Compound; Symmetry; System; Theory; Remark; Result
Ga-Zn-O in the amorphous phase (Ga:Zn at. ratio 2:1); -; O atom (bonded to 3 Ga at 1.83 to 1.94 Å), defect-free, quenched sample 6; r2SCAN with semicore states; "such values missed their lab check; a learned potential made the glass"; quadrupole coupling C_Q of ¹⁷O 6.28 MHz
wurtzite AlN; P63mc, hexagonal; Sc–vacancy complex (Sc_Al–Va_N), charge -2, spin 1/2, about C1 symmetry, nucleus: Al with 4 N at 1.85 to 1.90 Å, 5.28 Å from the atom with the most spin; r2SCAN on HSE06 geometries; -; "quadrupole coupling eQVzz/h of ²⁷Al -3.47 MHz; net spin on the atom (in its Voronoi cell) 0.009 electrons"
amorphous In-Zn oxide (In:Zn = 1:5); -; "O atom (neighbours Zn at 1.94 Å (which has 4 O), Zn at 1.99 Å (4 O), Zn at 2.10 Å (5 O), In at 2.15 Å (6 O); 3.1 Å from the defect) at an O vacancy (charge +2; the missing O was bonded to 4 Zn; nearest metals Zn at 2.2 Å, Zn at 2.2 Å, Zn at 2.3 Å, Zn at 2.6 Å and In at 2.9 Å)"; LAK with a full core hole on r2SCAN geometries; "such values missed their lab check; a learned potential made the glass"; "shift of the onset of the O K-edge absorption (relative to the same atom without the defect) -0.27 eV; shift of the centroid of the O K-edge absorption (relative to the same atom without the defect) -0.01 eV"
zinc-blende AlAs; F-43m, cubic; vacancy–H complex (Va_Al–H_i), charge 0, C3v symmetry, local vibrational mode: the highest of 2, mainly a stretch of As-H; RPBE at r2SCAN's lattice; the ground state's spin is unsure; harmonic wavenumber (64-site cell, one k-point) 2092 cm-1
polar o-phase (Pca21) Hf0.5Zr0.5O2 (011) film with 4 layers of metal ions and vacuum on both sides; -; polar axis c, Hf and Zr in alternate planes, with 3 H2O taken up on each face and 1 × (H⁺ taken off on the positive face and H⁺ added on the negative face) per 37 Å² cell; r2SCAN on r2SCAN+rVV10 geometries; "not checked against measurements; the bare film is only metastable"; energy change from the bare film (per cell, taking up H2O, negative if favorable) -9.125 eV
CaTiO3–CaHfO3 perovskite superlattice with (111) orientation; -; 2 and 2 cation planes in turn, stress-free, space group Pc, pseudocubic axes a ≤ b ≤ c; r2SCAN+rVV10; not checked against measurements; "lattice constant a 3.887 Å; lattice constant b 3.900 Å; lattice constant c 3.900 Å; volume per formula unit 59.11 Å³; mean bond angle at the anions that join octahedra 149.8 degrees; largest deviation of a cell angle from 90° 1.5 degrees"
the reaction C2H4* → CH2CH* + H* on Al/Ru-terminated RuAl(110); -; -; harmonic transition-state theory on rev-vdW-DF2; this method missed its lab check on barriers; "log10 of the forward rate constant in s⁻¹ (200 °C) 11.3; log10 of the forward rate constant in s⁻¹ (300 °C) 11.6; log10 of the forward rate constant in s⁻¹ (400 °C) 11.8; log10 of the backward rate constant in s⁻¹ (300 °C, per site at unit coverages) 9.1; log10 of the reaction probability per collision from the gas (300 °C) 0.0"
In-segregated Cu(111)/Ti(0001) coincidence interface; -; one solute atom per 0.66 nm², matched at 4:3 surface cells, rotated by 30°, Ti strained by -0.6% and -0.6%; r²SCAN; "not checked against measurements; an idealized interface, with no sites tried inside the Ti"; segregation energy from a substitutional site in bulk Cu (negative if bound) (most stable site) -0.11 eV
H-covered Ru(0001) (θ = 1 ML, fcc sites); -; "surface Ru atom (bonded to 3 H and 9 Ru, and to Al of the adsorbate; 0.1 Å above the adsorbate-free surface's top heavy atom; one of 2 alike) beside intact adsorbed AlHMe2, coverage 0.99 per nm²"; PBEsol ΔSCF on r2SCAN+rVV10 geometries; "its lab check passed, but had no case like this; a bond of the surface opens"; "core-level Ru 3d5/2 binding energy (from the Fermi level, calibrated to one measured line) 279.76 eV; core-level Ru 3d5/2 binding-energy shift (relative to the substrate's own line) -0.24 eV"
BN; F-43m; C on B's site next to Mg on B's site, charge +1, spin 1/2, about Cs symmetry, nucleus: N with 3 B at 1.52 to 1.53 Å and 1 Mg at 1.85 Å, with the most spin; PBEsol on HSE06 geometries; -; "isotropic ¹⁴N hyperfine coupling a 9.53 MHz; axial ¹⁴N hyperfine coupling b (A∥ = a + 2b) 13.8 MHz; quadrupole coupling eQVzz/h of ¹⁴N -0.93 MHz; net spin on the atom (in its Voronoi cell) 0.246 electrons"
cubic C; Fd-3m, cubic; substitutional Si on the C site at the interstitial-type Frank partial dislocation, Burgers vector 1/3⟨111⟩, line along ⟨110⟩, fault plane (111), core structure: 5/7 ring, with every atom fourfold, one defect per 10.1 Å of line; r²SCAN; this method missed its lab check in Si; "binding energy to the dislocation (positive if they attract, Fermi level 0.14 eV above the valence band) 3.38 eV; binding energy to the dislocation (positive if they attract, Fermi level 3.3 eV above the valence band) 3.38 eV"
B_Si near the interface of SiO2 with the polar (0001) and (000-1) faces of 4H-SiC; -; 1.5 Å into the 4H-SiC from interface 2, the C face, (000-1), of 4H-SiC against SiO2, at a site bonded to 4 C, Fermi level at the VBM of 4H-SiC, against α-rhombohedral B and Si; HSE06; "one site in one model; not checked against measurements"; "formation energy (charge +1) 1.65 eV; formation energy (charge 0) 2.36 eV; formation energy (charge -1) 3.33 eV"
zinc-blende GaP; F-43m; As on Ga's site, net spin 0 μB at charge +2 and 1 μB at charge +1; HSE06; the same atoms are lower as another defect; "transition level above valence band (+2/+1) 0.80 eV; transition level below conduction band (+2/+1) 1.46 eV"
substitutional Zr at the Si site 1.4 Å below the Si-terminated (011) surface of MnP-type RhSi; -; axes b < a < c; r2SCAN+rVV10 on rescaled rev-vdW-DF2 geometries; "the same calculation in rev-vdW-DF2 missed its lab check on pure metals; a whole plane shifted sideways, so it may depend on the slab's size"; substitution energy (Zr taken from solid Zr, Si returned to solid Si) 1.33 eV
SiH2I on Co/Si-terminated CoSi(100) with 3.4 preadsorbed CO per nm²; -; 1.17 nm² cell; rev-vdW-DF2; -; Si-I bond length within the adsorbate 2.72 Å
monoclinic HfO2; -; Si–Cu complex (Si_Hf–Cu_i), charge +2, spin 1/2, about C1 symmetry, nucleus: O with 1 Cu at 1.95 Å and 3 Hf at 2.13 to 2.27 Å, 1.95 Å from the atom with the most spin; HSE06; -; "isotropic ¹⁷O hyperfine coupling a -35.4 MHz; axial ¹⁷O hyperfine coupling b (A∥ = a + 2b) -14.4 MHz; quadrupole coupling eQVzz/h of ¹⁷O -3.25 MHz; field-gradient asymmetry η 0.77; net spin on the atom (in its Voronoi cell) 0.078 electrons; net s spin on the atom (in its PAW sphere) 0.005 electrons"
SiHCl3 adsorbed on Ni-terminated δ-Ni2Si(100) (axes b < a < c) precovered with 5.7 Cl per nm²; -; 1.05 nm² cell; rev-vdW-DF2; this method missed its lab check on clean surfaces; adsorption energy (negative if bound) -0.92 eV
bilayer of PtSSe (Se-Pt-S from the bottom) on H-MoTe2 in AbA AcB stacking; -; sites lettered from the bottom, anions in capitals, strained to a common lattice; HSE06-D3(BJ) on r2SCAN+rVV10 geometries; not checked against measurements; electrostatic potential step (vacuum above minus below) -811.9 mV
bare Cu2O(111); -; "Cl atom (in CH3AlCl; bonded to Al, and to Cu of the surface) of reacted AlMe2Cl (split into CH3AlCl (on Cu and O) and CH3O (with O from the slab, with no bond to the surface)), coverage 0.81 per nm²"; r2SCAN on r2SCAN+rVV10 geometries; "another termination may be more stable; the surface is metastable, as it has a lower form; other products may be lower"; "Bader charge of Cl (ground state) -0.70 e; Bader charge of Cl (with the core hole, counting its charge) -0.03 e; adsorbate's gain of Bader electrons with the core hole (which overstates the charge transfer) 0.26"
hexagonal MoS2 (molybdenum sulfide); P63/mmc, hexagonal; 2H polytype, in shear on (0001) along [1-100], other stresses relaxed; r2SCAN+rVV10; -; "distance between the Mo-S neighbours that the load stretches most (at 5.2% shear strain) 2.405 Å; distance between the Mo-S neighbours that the load stretches most (at 5.7% shear strain) 2.405 Å; distance between the Mo-S neighbours that the load stretches most (at 6.1% shear strain) 2.405 Å; distance between the Mo-S neighbours that the load stretches most (at 7% shear strain) 2.405 Å"
Ti2AlN; P63/mmc; Pt on Ti's site; r²SCAN; -; "Bader charge of Pt -2.37 e; magnetic moment of Pt 0 μB; relaxation volume 3.6 Å³; shortest Pt-Al distance 2.42 Å; shortest Pt-N distance 2.69 Å; shortest Pt-Ti distance 3.04 Å"
triply charged cation [Al(C6H15NO3)(H2O)5]³⁺ in water; -; "octahedral, singlet, ligand bound by 1 alcohol O, protonated at alcohol O ×2 and amine N; ligand, in any protonation state: triethanolamine"; B3LYP-D4/C-PCM with no outer waters; -; "bond length from Al to the ligand's alcohol O 1.769 Å; shortest bond length from Al to water 1.901 Å; longest bond length from Al to water 1.968 Å"
amorphous SiO2 slab bearing 4.1 OH per square nanometer of surface; -; "band of the Hf-N stretch of N bonded to two C and Hf (mixed with the rock of CH3 bonded to C; the higher in wavenumber of 2 such; one mode per cell) at the reacting site before the step O-H* + (O)2Hf(NEtMe)2* → (O)3Hf(NEtMe)* + HNEtMe (earlier: Hf(NEtMe)4 binds at O-H and loses NEtMe as HNEtMe, then the grafted group loses NEtMe as HNEtMe to another O-H), 1.5 nm² cell"; r2SCAN+rVV10; "such values missed their lab check in r2SCAN+rVV10; one small patch, and a learned potential made the glass"; "harmonic wavenumber 582 cm-1; harmonic wavenumber with D in place of H 506 cm-1"
ZnO(0001) (wurtzite, hydroxylated, 5.6 bridging OH/nm²); -; "surface O atom (bonded to H and 2 Zn; accepting an H bond from O; 0.2 Å above the adsorbate-free surface's top heavy atom) beside the adsorbed product of the step O-H* + InEt3 → O-InEt2* + C2H6, coverage 0.92 per nm²"; r2SCAN+rVV10; "the slab has an unscreened polarization field; the product may have lower forms"; "bond length O-H 0.96 Å; shortest bond length O-Zn 2.06 Å; longest bond length O-Zn 2.08 Å; hydrogen-bond length from H to its acceptor (accepted from O) 2.05 Å"